First-principles data

r2SCAN predicts that MnS2Sn in R-3m has a field gradient Vzz (Mn) of -0.11 ×10²¹ V/m², a field gradient's asymmetry (Mn) of 0.00, a quadrupole coupling size (Mn) of 0.860 MHz, a highest NQR line (Mn) of 0.258 MHz, a field gradient Vzz (Sn) of 10.1 ×10²¹ V/m² and a field gradient's asymmetry (Sn) of 0.00.
r2SCAN gives Ba3IrSr6 in Cmcm a computed band gap of 0.00 eV.
r2SCAN gives Ca2Ni4GeSi in P-3m1 a volume of 17.1 Å³ per atom.
r2SCAN+U predicts that O9Sr3V2Zr in C2 has an electron mass (along b) of 0.65 m_e and an electron mass (at 21° from [101]) of 1.8 m_e.